| Compound | System | Method | Remark | Result |
|---|---|---|---|---|
| clean Cu(100) | ordered monolayer of the sulfonic acid C4H10O3S (R-SO3H → RSO3* + ½ H2, R = butyl), grafting density 5.26 molecules/nm², 2 per simulation cell | BEEF-vdW on rev-vdW-DF2 geometries | this kind of calculation missed its lab check; such changes were mostly too negative | change in work function on coating -0.39 eV |
| pristine (10-10) surface of wurtzite ZnO | ordered monolayer of the carboxylic acid C7H6O2 (R-COOH → RCOO* + H*, R = phenyl, H* on a surface anion), grafting density 2.39 molecules/nm², 2 per simulation cell | optB88-vdW on rev-vdW-DF2 geometries | this kind of calculation missed its lab check; such changes were mostly too negative | change in work function on coating (the step in the vacuum level, with no band bending) -0.81 eV |
| clean Al(111) | ordered monolayer of the carboxylic acid C3H6O2 (R-COOH → RCOO* + ½ H2, R = ethyl), grafting density 4.84 molecules/nm², 1 per simulation cell | BEEF-vdW on rev-vdW-DF2 geometries | this kind of calculation missed its lab check; such changes were mostly too negative; a thicker slab binds a little more weakly | change in work function on coating -1.66 eV |
| pristine (110) surface of rutile GeO2 | ordered monolayer of the alcohol C10H5F17O (R-OH → RO* + H*, R = 1H,1H,2H,2H-perfluorodecyl, H* on a surface anion), grafting density 2.8 molecules/nm², 1 per simulation cell | r2SCAN+rVV10 on rev-vdW-DF2 geometries | this kind of calculation missed its lab check; sensitive to the slab's thickness; such changes were mostly too negative | change in work function on coating (the step in the vacuum level, with no band bending) -0.11 eV |